DFT results

- Ta(CH₃O)₃(NH)/ε-TaN(10-11) (N-terminated surface): rev-vdW-DF2 Ta–N bond length in the adsorbate 2.21 Å